La2MgZrO6 [P21/c] (ion: Cu, by: interstitial, directions: 1) was studied in HSE06 (on a learned potential's structures, which DFT didn't relax again where its forces were small, with any size correction from that potential's own relaxations, and in HSE06's lattice), where its HSE06 migration barrier of interstitial Cu along the lowest-energy path equals 0.589 eV.

Within a search for hops corrected in HSE06 (with a learned potential, which alone relaxed some or all structures), YTiNbO6 [P21/c] is found to have a HSE06 migration barrier of interstitial Cu along the lowest-energy path of 0.746 eV.